Computed values

Calculations on Sn2P (Cmcm) with DFT-r2SCAN yield an elastic shear modulus of 32.5 GPa, an E-modulus of 82.1 GPa, a Poisson's ratio σ of 0.26, a D_calc of 6.13 g/cm^3, a B of 57.1 GPa and an elastic anisotropy (universal index) of 1.2.